DFT results

compound  space group  case  experimental value  theory  computed smallest direct gap [eV]
hexagonal ordered In₀.₅Ga₀.₅Se  P6̄m2  -  -  r2SCAN+D3(BJ)  1.013
orthorhombic AlGa₂B₃N₆  Amm2  -  -  PBE0@PBE  4.931
zinc-blende ZnO  -  -  band gap 3.27 eV (zinc blende)  GW (G₀W₀@PBE)  1.742
Mg6Zn2Te7Se  Imm2  -1.5% biaxial strain in the (001) plane  -  HSE06@PBE  1.090
zinc-blende BeS  F4̄3m  +0.75% [001] uniaxial strain  -  GW (G₀W₀@PBE)  7.201
rhombohedral Bi2Se3  R-3m  +3% biaxial strain in the (0001) plane, other dimensions held  unstrained Bi2Se3 (tetradymite, R-3m): band gap 0.27 eV (298 K)  revPBE+D3(BJ)  0.200
orthorhombic lead zirconium oxide (PbZrO₃)  Amm2  -  -  HSE06  3.982
rhombohedral perovskite CsGeCl₃  -  under biaxial strain of +0.75% in the (0001) plane  -  GW (G₀W₀@LDA)  3.789